Relaxed structures from a DFT study of these cases:
- Si on Ga's site with added H near the interface of Al2O3 on cation-terminated In0.5Ga0.5As(001)
- Si on Ga's site near the interface of Al2O3 on cation-terminated In0.5Ga0.5As(001)

They can include metastable forms and reference structures, such as a clean host or a free molecule. Learned potentials proposed many of the starting structures, and made any amorphous part.

A periodic cell (Al58As48Ga27H3In28O98Si, charge +2), relaxed in r2SCAN:
263
Lattice="11.849 0 0 0 11.7451 0 0.4268 0.5867 31.418" pbc="T T T"
In 6.539 5.626 0.014
In 0.472 0.115 0.052
Ga 9.106 3.137 0.103
O 7.898 10.602 0.135
Ga 2.669 3.311 0.231
In 11.453 6.594 0.27
In 6.147 0.058 0.459
Ga 8.992 9.274 0.845
Ga 2.915 9.164 0.852
As 4.402 4.729 1.509
As 7.667 1.803 1.658
As 10.276 4.706 1.66
As 7.554 7.459 1.738
As 1.703 1.657 1.818
As 1.567 7.454 1.827
As 10.568 10.774 1.883
As 4.438 10.616 2.001
In 0.069 3.205 3.1
In 5.94 3.253 3.063
Ga 9.036 0.353 3.213
Ga 3.126 6.067 3.175
Ga 8.899 6.06 3.232
In 6.013 8.944 3.265
In 0.097 9.1 3.301
Ga 3.024 0.332 3.382
As 1.715 4.611 4.621
As 7.656 10.512 4.614
As 4.483 1.778 4.709
As 10.331 1.825 4.7
As 7.543 4.605 4.684
As 4.356 7.572 4.724
As 10.317 7.551 4.666
As 1.705 10.524 4.783
In 6.051 0.212 6.104
In 11.901 0.287 6.129
Ga 3.061 3.191 6.136
In 0.117 6.097 6.086
In 5.993 6.107 6.142
Ga 8.973 9.041 6.111
Ga 8.947 3.205 6.163
Ga 3.043 9.052 6.206
As 1.685 1.722 7.606
As 7.62 1.686 7.618
As 4.408 4.643 7.63
As 10.351 4.66 7.606
As 1.675 7.556 7.629
As 7.605 7.58 7.606
As 4.434 10.525 7.624
As 10.325 10.516 7.589
Ga 3.037 0.241 9.046
In 11.906 9.038 9.041
Ga 8.971 0.21 9.063
In 6.028 3.169 9.054
In 11.938 3.182 9.07
Ga 3.047 6.096 9.072
Ga 8.989 6.119 9.052
In 5.994 9.021 9.073
As 4.407 1.715 10.511
As 10.352 1.675 10.54
As 7.644 4.631 10.541
As 1.665 10.491 10.517
As 7.599 10.482 10.542
As 1.671 4.666 10.561
As 4.419 7.526 10.565
As 10.331 7.579 10.559
Ga 3 8.991 11.946
In 5.97 11.953 11.94
Ga 3.072 3.199 11.952
Ga 9.027 3.167 11.982
In 6.068 6.091 12.024
In 11.939 6.138 12.032
Ga 8.906 8.981 11.999
In 11.939 11.953 12.001
As 1.757 1.683 13.399
As 7.574 1.692 13.421
As 4.394 10.424 13.365
As 4.466 4.606 13.473
As 10.39 4.616 13.512
As 10.267 10.468 13.474
As 7.65 7.509 13.584
As 1.648 7.625 13.551
Si 8.872 11.93 14.746
Ga 3.082 11.898 14.783
In 0.239 3.157 14.885
Ga 3.137 6.143 14.878
In 6.002 9.078 14.891
In 5.992 3.135 15.031
Ga 9.015 5.991 15.063
In 11.742 8.933 15.067
H 9.38 2.771 15.348
As 10.122 1.708 16.124
As 1.49 10.688 16.23
As 4.531 1.375 16.342
As 1.938 4.537 16.335
As 7.53 10.742 16.266
As 4.447 7.611 16.436
As 7.606 4.539 16.592
As 10.375 7.355 16.692
Ga 2.784 9.059 17.503
Ga 8.832 9.113 17.55
Ga 3.164 2.827 17.671
In 6.389 6.504 17.811
Ga 8.822 2.796 18.031
In 0.613 5.964 17.986
O 1.474 7.891 18.208
In 6.077 0.436 18.333
O 7.382 8.229 18.384
O 1.684 2.097 18.627
In 1.303 11.764 18.613
O 7.859 1.479 18.947
O 4.411 3.352 18.94
H 9.869 3.524 18.904
O 2.858 10.237 19.018
O 8.766 10.219 19.131
O 3.42 6.044 19.502
O 4.298 0.762 19.624
O 0.716 4.719 19.713
O 5.773 10.34 19.66
Al 4.631 4.863 19.791
O 6.116 5.869 19.799
Al 0.963 8.422 19.772
O 11.333 9.33 19.825
Al 7.253 9.357 19.772
Al 1.169 3.026 20.056
O 11.767 11.753 20.113
Al 10.194 10.742 20.166
Al 4.09 10.836 20.183
Al 4.407 2.292 20.623
O 11.886 7.131 20.637
Al 8.046 1.508 20.784
O 11.506 2.574 20.814
O 6.308 2.227 20.902
O 2.347 8.379 20.876
Al 3.173 6.851 20.991
O 9.627 0.569 21.105
O 2.626 3.008 21.068
Al 0.496 5.578 21.246
O 7.21 8.272 21.201
O 4.798 4.057 21.38
Al 6.245 6.749 21.374
O 8.598 3.153 21.474
Al 10.911 8.475 21.469
O 9.539 9.705 21.508
Al 11.467 0.938 21.723
O 3.256 10.654 21.806
Al 10.325 3.35 21.937
Al 6.745 3.724 21.924
O 7.381 11.941 21.917
O 2.163 5.703 21.955
O 4.603 6.973 21.988
O 4.336 1.229 22.195
O 10.964 4.995 22.194
O 1.312 0.981 22.416
Al 3.092 4.13 22.443
O 6.963 5.475 22.369
Al 2.196 9.293 22.427
O 9.852 7.471 22.496
O 0.369 9.161 22.499
Al 6.022 1.103 22.635
Al 8.438 8.635 22.556
Al 9.017 11.495 22.822
Al 2.913 12.118 22.875
O 10.891 11.503 23.077
O 11.05 2.346 23.217
O 6.56 2.717 23.361
Al 10.283 6.091 23.501
O 1.627 3.806 23.598
O 2.893 8.13 23.599
O 4.188 4.785 23.699
O 8.539 10.014 23.739
Al 1.119 2.108 23.827
Al 3.831 6.594 23.833
O 8.863 1.208 23.929
O 7.596 7.727 23.859
Al 11.869 10.305 23.851
O 1.862 10.394 24.048
Al 7.272 6.025 24.07
O 8.967 5.212 24.235
O 6.203 0.478 24.382
O 2.84 1.339 24.385
O 11.778 6.41 24.415
Al 7.363 1.798 24.617
Al 1.203 5.158 24.738
O 5.317 6.835 24.739
Al 10.343 1.692 24.888
Al 2.441 9.013 25.078
Al 8.185 8.961 25.148
O 12.125 1.475 25.23
Al 5.068 4.65 25.248
O 2.656 5.987 25.245
O 11.055 9.586 25.228
O 6.825 4.794 25.253
O 6.376 9.564 25.419
O 9.499 7.586 25.551
Al 8.57 4.16 25.707
Al 11.433 7.809 25.709
O 10.274 3.38 25.755
Al 3.727 1.481 25.918
Al 5.426 8.175 25.919
Al 6.1 11.242 25.866
O 4.666 3.034 25.971
O 7.865 2.541 26.078
O 1.278 8.348 26.19
O 3.758 8.779 26.197
O 9.771 0.513 26.254
O 1.067 4.329 26.303
O 4.593 11.81 26.549
O 8.623 9.714 26.726
Al 10.309 10.528 26.711
Al 0.763 1.069 26.849
O 4.561 5.37 26.899
Al 2.654 5.124 27.03
O 11.177 6.585 27.039
O 2.417 1.506 27.14
Al 11.443 3.686 27.083
Al 9.41 6.663 27.058
O 6.621 7.475 27.078
O 12.117 11.193 27.056
O 6.968 12.072 27.205
O 8.768 5.046 27.254
Al 8.488 1.281 27.366
Al 2.63 8.121 27.585
Al 4.89 3.675 27.744
O 11.566 2.09 27.862
O 1.949 6.479 27.973
Al 5.639 6.338 28.122
Al 7.664 8.837 28.061
O 3.136 3.828 28.214
O 10.854 9.456 28.209
Al 12.14 6.222 28.442
O 4.206 7.579 28.375
Al 5.442 12.118 28.369
O 4.939 2.102 28.47
O 8.854 2.664 28.542
O 6.308 4.619 28.464
O 8.898 7.465 28.476
O 6.092 9.711 28.452
Al 12.236 10.432 28.617
Al 8.053 4.22 28.721
O 11.777 4.511 28.68
O 1.988 9.544 28.672
Al 3.107 1.969 28.775
O 9.26 12.042 28.802
Al 10.558 1.438 29.219
O 3.74 11.916 29.162
Al 5.214 8.568 29.432
Al 10.028 8.478 29.468
O 8.471 9.5 29.541
O 6.203 7.113 29.743
O 11.465 7.192 29.678
O 11.763 11.792 29.709
Al 3.044 10.482 29.762
Al 8.103 11.161 29.791
O 6.549 12.035 29.833
O 1.736 2.148 29.921
Al 0.649 3.55 30.021
O 8.344 4.746 30.437
O 10.905 2.691 30.569
O 4.189 9.376 30.581
H 4.139 3.256 30.679
O 1.499 4.664 31.073
O 10.487 8.807 31.191
O 2.142 10.773 31.243

A periodic cell (Al58As48Ga27H3In28O98Si, charge +2), relaxed in r2SCAN:
263
Lattice="11.849 0 0 0 11.7451 0 0.4268 0.5867 31.418" pbc="T T T"
In 0.482 0.109 0.049
In 6.546 5.629 0.008
Ga 9.115 3.134 0.096
O 7.905 10.599 0.131
Ga 2.675 3.31 0.227
In 11.452 6.607 0.268
In 6.157 0.062 0.453
Ga 9.001 9.28 0.847
Ga 2.933 9.166 0.856
As 4.407 4.741 1.512
As 7.676 1.809 1.661
As 10.284 4.713 1.66
As 7.563 7.467 1.741
As 1.71 1.663 1.821
As 1.574 7.464 1.831
As 10.577 10.783 1.887
As 4.451 10.628 2.005
In 0.085 3.223 3.102
In 5.956 3.273 3.061
Ga 9.052 0.37 3.22
Ga 3.14 6.084 3.18
Ga 8.914 6.076 3.232
In 6.031 8.961 3.27
In 0.116 9.118 3.306
Ga 3.04 0.35 3.384
As 1.727 4.634 4.632
As 7.67 10.535 4.623
As 4.501 1.802 4.709
As 10.348 1.848 4.711
As 7.554 4.632 4.69
As 4.37 7.597 4.733
As 10.33 7.575 4.671
As 1.722 10.548 4.791
In 6.07 0.244 6.11
In 11.926 0.316 6.142
Ga 3.086 3.22 6.138
In 0.135 6.132 6.095
Ga 8.995 9.073 6.119
Ga 8.963 3.239 6.166
In 6.014 6.142 6.154
Ga 3.065 9.085 6.218
As 7.631 1.728 7.628
As 1.724 1.751 7.616
As 4.425 4.678 7.641
As 10.362 4.7 7.615
As 1.691 7.598 7.641
As 7.624 7.624 7.623
As 4.459 10.563 7.641
As 10.344 10.55 7.606
Ga 3.072 0.278 9.075
Ga 8.997 0.268 9.063
In 0.127 3.228 9.053
In 6.042 3.21 9.071
Ga 3.068 6.142 9.078
Ga 9.009 6.168 9.068
In 6.029 9.078 9.098
In 11.929 9.081 9.066
As 10.406 1.719 10.531
As 1.683 10.548 10.541
As 4.427 1.774 10.562
As 1.68 4.72 10.56
As 7.654 4.679 10.558
As 4.443 7.574 10.571
As 10.357 7.616 10.585
As 7.637 10.558 10.572
Ga 9.14 3.279 11.944
In 5.978 0.244 11.986
In 11.98 0.277 12.043
Ga 3.029 3.237 11.975
In 6.093 6.158 12.049
Ga 3.017 9.034 11.951
Ga 8.954 9.051 12.018
In 11.955 6.164 12.071
As 7.894 1.595 13.371
As 4.385 10.486 13.384
As 1.674 1.839 13.477
As 4.388 4.721 13.454
As 10.362 10.484 13.519
As 10.387 4.669 13.569
As 7.67 7.599 13.575
As 1.66 7.674 13.553
H 7.311 2.482 14.472
Ga 3.058 0.277 14.723
Ga 3.032 6.172 14.937
In 6.025 9.149 14.889
Si 9.107 11.929 14.917
In 11.954 3.22 15.094
Ga 9.029 6.107 15.059
In 11.826 8.966 15.129
In 5.617 3.495 15.356
As 1.627 10.712 16.208
As 7.533 10.821 16.268
As 4.465 1.421 16.38
As 10.373 1.511 16.444
As 4.518 7.595 16.386
As 1.776 4.719 16.497
As 7.663 4.577 16.567
As 10.385 7.424 16.723
Ga 2.922 9.078 17.43
Ga 8.805 9.144 17.517
Ga 3.043 2.91 17.67
In 6.42 6.498 17.833
Ga 8.876 2.765 17.979
In 0.484 0.429 18.07
O 1.532 8.035 18.14
In 6.075 0.458 18.37
In 0.566 6.194 18.362
O 7.369 8.245 18.36
O 1.581 2.143 18.587
O 7.867 1.492 18.934
O 4.347 3.357 18.925
H 9.782 3.62 18.898
O 2.817 10.055 19.089
O 8.763 10.221 19.104
O 3.353 6.035 19.506
O 4.296 0.74 19.6
Al 1.36 8.999 19.597
O 5.753 10.33 19.641
O 0.735 4.632 19.789
Al 4.576 4.859 19.792
O 6.065 5.861 19.791
Al 7.244 9.35 19.767
O 11.511 9.364 19.818
O 11.668 11.797 19.97
Al 1.147 2.961 20.099
Al 10.206 10.676 20.144
Al 4.038 10.822 20.159
O 11.828 6.98 20.461
Al 4.383 2.268 20.608
Al 8.032 1.49 20.775
O 11.459 2.524 20.825
O 6.288 2.215 20.875
O 2.292 8.336 20.939
Al 3.111 6.823 21.007
O 9.587 0.504 21.125
O 2.616 2.943 21.085
O 7.203 8.239 21.176
Al 0.469 5.531 21.277
Al 11.023 8.357 21.332
O 4.767 4.034 21.368
Al 6.217 6.736 21.374
O 9.595 9.542 21.382
O 8.581 3.117 21.489
Al 11.43 0.886 21.684
O 3.217 10.625 21.796
Al 6.722 3.699 21.912
O 7.353 11.928 21.915
Al 10.304 3.311 21.963
O 2.139 5.671 21.996
O 4.568 6.935 21.98
O 4.322 1.194 22.175
O 10.968 4.931 22.248
O 1.274 0.938 22.391
Al 3.077 4.091 22.45
O 6.94 5.448 22.354
O 9.922 7.405 22.458
Al 8.516 8.562 22.49
O 0.361 9.069 22.506
Al 2.18 9.253 22.471
Al 5.997 1.075 22.637
Al 8.992 11.503 22.825
Al 2.887 12.097 22.84
O 10.875 11.439 23.03
O 11.028 2.3 23.236
O 6.534 2.69 23.351
Al 10.284 6.059 23.516
O 1.618 3.754 23.605
O 2.904 8.103 23.63
O 4.183 4.747 23.698
O 8.574 9.967 23.661
Al 1.081 2.062 23.812
Al 3.829 6.56 23.827
O 7.63 7.69 23.812
Al 11.829 10.228 23.819
O 8.845 1.183 23.948
Al 7.262 5.999 24.055
O 1.823 10.344 24.054
O 8.955 5.179 24.234
O 6.189 0.456 24.383
O 2.82 1.292 24.366
O 11.781 6.372 24.435
Al 7.339 1.785 24.618
Al 1.202 5.116 24.737
O 5.328 6.816 24.715
Al 10.329 1.675 24.908
Al 8.198 8.936 25.092
Al 2.432 8.989 25.097
O 12.11 1.446 25.235
Al 5.06 4.609 25.244
O 6.814 4.766 25.243
O 2.657 5.946 25.248
O 11.044 9.552 25.232
O 6.382 9.538 25.383
O 9.499 7.55 25.533
Al 8.557 4.14 25.707
Al 11.434 7.773 25.709
O 10.262 3.358 25.77
Al 3.714 1.443 25.898
Al 5.426 8.155 25.894
Al 6.098 11.211 25.861
O 4.657 2.997 25.967
O 7.852 2.52 26.08
O 1.273 8.319 26.209
O 3.758 8.75 26.21
O 9.764 0.491 26.264
O 1.061 4.299 26.309
O 4.588 11.779 26.542
O 8.615 9.688 26.691
Al 10.305 10.501 26.703
Al 0.757 1.042 26.847
O 4.559 5.341 26.894
Al 2.647 5.096 27.027
Al 9.399 6.644 27.049
O 11.165 6.565 27.047
O 2.413 1.478 27.13
Al 11.439 3.663 27.089
O 6.601 7.458 27.073
O 12.113 11.167 27.06
O 6.965 12.044 27.204
O 8.75 5.032 27.253
Al 8.479 1.264 27.37
Al 2.625 8.089 27.596
Al 4.886 3.647 27.742
O 11.566 2.066 27.868
O 1.941 6.447 27.98
Al 7.651 8.824 28.034
Al 5.627 6.318 28.12
O 3.132 3.799 28.211
O 10.838 9.442 28.21
Al 12.13 6.201 28.447
O 4.192 7.547 28.398
O 6.071 9.7 28.429
Al 5.435 12.085 28.361
O 4.938 2.075 28.472
O 8.84 2.651 28.545
O 6.296 4.6 28.472
O 8.885 7.454 28.461
Al 12.227 10.408 28.62
Al 8.043 4.206 28.721
O 11.768 4.49 28.685
O 1.976 9.515 28.687
Al 3.105 1.941 28.763
O 9.254 12.03 28.809
Al 10.561 1.415 29.224
O 3.73 11.89 29.152
Al 5.211 8.555 29.425
Al 10.009 8.464 29.46
O 8.448 9.485 29.526
O 6.209 7.106 29.737
O 11.449 7.175 29.68
O 11.763 11.77 29.716
Al 3.038 10.461 29.763
Al 8.097 11.145 29.789
O 6.539 12.01 29.835
O 1.743 2.13 29.924
Al 0.653 3.533 30.019
O 8.346 4.741 30.436
O 10.908 2.674 30.573
O 4.195 9.367 30.584
H 4.157 3.265 30.684
O 1.501 4.65 31.071
O 10.48 8.811 31.181
O 2.151 10.767 31.252

A periodic cell (Al58As48Ga27H3In28O98Si, charge +2), relaxed in r2SCAN:
263
Lattice="11.849 0 0 0 11.7451 0 0.4268 0.5867 31.418" pbc="T T T"
In 0.471 0.124 0.049
In 6.535 5.638 0.008
Ga 9.102 3.146 0.1
O 7.895 10.613 0.136
Ga 2.662 3.326 0.231
In 11.45 6.603 0.268
In 6.145 0.069 0.459
Ga 2.911 9.173 0.849
Ga 8.988 9.285 0.844
As 4.395 4.75 1.506
As 7.661 1.819 1.659
As 10.269 4.718 1.66
As 7.546 7.473 1.735
As 1.696 1.673 1.818
As 1.56 7.469 1.83
As 10.565 10.791 1.877
As 4.431 10.631 1.998
In 0.062 3.22 3.103
In 5.933 3.275 3.058
Ga 9.038 0.371 3.21
Ga 3.124 6.085 3.175
Ga 8.892 6.076 3.228
In 6.005 8.959 3.263
In 0.091 9.12 3.297
Ga 3.021 0.352 3.379
As 1.711 4.63 4.619
As 7.656 10.53 4.601
As 4.478 1.802 4.705
As 10.327 1.842 4.707
As 7.534 4.628 4.683
As 4.351 7.589 4.729
As 10.309 7.573 4.658
As 1.701 10.545 4.778
In 6.067 0.246 6.085
In 11.909 0.31 6.134
Ga 3.058 3.217 6.138
In 0.12 6.13 6.073
Ga 8.961 9.059 6.105
Ga 8.937 3.23 6.161
In 5.99 6.128 6.153
Ga 3.034 9.075 6.204
As 1.689 1.75 7.616
As 7.608 1.722 7.625
As 4.4 4.666 7.638
As 10.341 4.705 7.587
As 1.661 7.587 7.632
As 7.599 7.61 7.616
As 10.319 10.536 7.58
As 4.454 10.552 7.591
Ga 8.966 0.23 9.042
Ga 3.093 0.274 9.021
In 11.922 3.236 9.048
In 11.863 9.043 9.049
In 6.008 3.192 9.079
Ga 3.031 6.123 9.072
Ga 8.987 6.149 9.061
In 5.98 9.054 9.077
As 1.714 10.481 10.449
As 10.31 1.736 10.534
As 7.647 4.654 10.536
As 7.584 10.538 10.529
As 4.406 1.736 10.561
As 1.66 4.69 10.563
As 4.398 7.555 10.556
As 10.333 7.578 10.604
In 0.434 0.565 11.709
In 6.014 0.263 12.004
Ga 9.014 3.237 12.043
Ga 3.068 3.258 11.989
In 6.07 6.132 11.996
Ga 2.993 9.003 11.973
Ga 8.841 8.995 11.96
In 11.938 6.11 12.096
H 11.041 11.264 13.028
As 4.373 10.47 13.348
As 7.604 1.766 13.501
As 1.71 1.858 13.539
As 4.489 4.656 13.451
As 10.338 4.653 13.587
As 7.597 7.57 13.568
As 1.618 7.654 13.573
As 10.011 10.358 13.72
Ga 3.063 11.944 14.759
Ga 3.12 6.133 14.854
In 5.937 9.105 14.902
Si 8.849 0.337 14.961
In 11.717 3.022 15.115
In 5.966 3.193 15.061
Ga 9.01 6.13 15.094
In 11.709 8.862 15.205
As 1.931 4.398 16.202
As 1.535 10.646 16.187
As 4.564 1.342 16.321
As 7.449 10.753 16.303
As 10.332 1.266 16.522
As 7.676 4.528 16.534
As 4.452 7.558 16.452
As 10.348 7.345 16.81
Ga 2.84 9.086 17.505
Ga 8.809 9.115 17.511
Ga 3.169 2.741 17.636
In 6.476 6.458 17.776
Ga 8.919 2.71 17.934
In 1.628 5.796 18.24
O 1.525 7.879 18.204
In 6.11 0.407 18.333
O 7.346 8.23 18.359
In 1.199 11.744 18.528
O 1.698 2.056 18.645
O 7.85 1.488 18.937
O 4.351 3.384 18.928
H 9.775 3.563 18.902
O 2.858 10.274 18.989
O 8.738 10.205 19.126
O 3.36 6.037 19.527
O 4.346 0.778 19.615
Al 0.918 8.386 19.749
O 5.751 10.318 19.667
O 0.811 4.659 19.796
Al 4.637 4.856 19.799
O 6.064 5.906 19.778
Al 7.232 9.341 19.752
O 11.297 9.29 19.805
Al 1.193 2.95 20.1
Al 10.169 10.721 20.145
O 11.761 11.706 20.114
Al 4.079 10.854 20.164
Al 4.419 2.29 20.628
O 11.911 7.113 20.683
Al 8.046 1.515 20.759
O 11.503 2.541 20.82
O 6.31 2.258 20.905
O 2.329 8.392 20.851
O 9.622 0.56 21.098
O 2.647 2.958 21.109
Al 3.151 6.882 21.057
O 7.215 8.265 21.191
Al 0.494 5.554 21.281
O 4.781 4.074 21.38
Al 6.252 6.753 21.364
O 8.601 3.146 21.491
Al 10.904 8.462 21.469
O 9.541 9.703 21.511
Al 11.457 0.901 21.709
O 3.24 10.664 21.79
Al 10.326 3.329 21.939
Al 6.783 3.719 21.935
O 7.378 11.954 21.909
O 2.176 5.7 21.986
O 4.611 6.969 21.975
O 4.349 1.22 22.196
O 10.954 4.975 22.205
O 1.299 0.968 22.415
O 6.966 5.476 22.36
Al 2.177 9.311 22.41
Al 3.099 4.113 22.459
O 9.842 7.464 22.495
Al 8.434 8.637 22.55
O 0.356 9.169 22.493
Al 6.028 1.105 22.64
Al 9.008 11.498 22.812
Al 2.912 12.126 22.86
O 10.879 11.503 23.084
O 11.05 2.346 23.231
O 6.558 2.722 23.372
Al 10.27 6.083 23.497
O 1.619 3.801 23.6
O 2.881 8.121 23.57
O 4.188 4.777 23.713
O 8.528 10.018 23.734
Al 1.098 2.102 23.82
O 8.858 1.208 23.931
Al 3.815 6.583 23.855
O 7.589 7.731 23.855
Al 11.858 10.304 23.85
O 1.852 10.386 24.043
Al 7.258 6.031 24.07
O 8.954 5.214 24.238
O 6.203 0.479 24.387
O 2.834 1.338 24.377
O 11.766 6.405 24.412
Al 7.364 1.797 24.624
Al 1.19 5.153 24.738
O 5.313 6.845 24.73
Al 10.339 1.69 24.889
Al 2.43 9.001 25.059
Al 8.178 8.966 25.142
O 12.12 1.472 25.235
O 2.641 5.991 25.243
O 11.045 9.586 25.229
Al 5.071 4.625 25.252
O 6.819 4.798 25.255
O 6.37 9.567 25.419
O 9.489 7.589 25.551
Al 8.565 4.162 25.708
Al 11.421 7.808 25.704
O 10.268 3.381 25.759
Al 3.717 1.472 25.913
Al 5.42 8.179 25.913
Al 6.097 11.245 25.869
O 4.664 3.02 25.978
O 7.859 2.544 26.084
O 1.269 8.344 26.179
O 3.746 8.774 26.18
O 9.764 0.516 26.259
O 1.061 4.329 26.305
O 4.588 11.808 26.552
O 8.614 9.718 26.725
Al 10.301 10.53 26.71
Al 0.756 1.069 26.852
O 4.553 5.364 26.892
Al 2.645 5.123 27.031
O 11.167 6.589 27.038
O 2.411 1.504 27.14
Al 11.437 3.687 27.084
Al 9.4 6.668 27.058
O 6.613 7.477 27.075
O 12.108 11.194 27.058
O 6.962 12.075 27.21
O 8.76 5.05 27.255
Al 8.482 1.285 27.37
Al 2.619 8.123 27.573
Al 4.882 3.672 27.75
O 11.562 2.092 27.866
O 1.94 6.481 27.97
Al 5.63 6.339 28.115
Al 7.655 8.841 28.058
O 3.128 3.828 28.214
O 10.843 9.46 28.211
Al 12.131 6.226 28.441
O 4.197 7.582 28.364
O 6.081 9.715 28.449
Al 5.434 12.117 28.37
O 4.932 2.102 28.482
O 8.848 2.669 28.548
O 6.299 4.621 28.463
O 8.888 7.469 28.476
Al 12.226 10.434 28.618
Al 8.045 4.224 28.72
O 11.769 4.516 28.679
O 1.977 9.543 28.667
Al 3.1 1.967 28.775
O 9.253 12.047 28.807
Al 10.552 1.443 29.221
O 3.73 11.915 29.161
Al 5.202 8.57 29.425
Al 10.017 8.482 29.468
O 8.459 9.503 29.543
O 6.19 7.115 29.738
O 11.456 7.196 29.678
O 11.757 11.796 29.71
Al 3.034 10.48 29.757
Al 8.095 11.165 29.793
O 6.539 12.035 29.837
O 1.732 2.154 29.924
Al 0.644 3.557 30.019
O 8.337 4.755 30.436
O 10.901 2.698 30.571
O 4.179 9.375 30.578
H 4.136 3.271 30.684
O 1.493 4.676 31.066
O 10.48 8.814 31.191
O 2.134 10.777 31.24
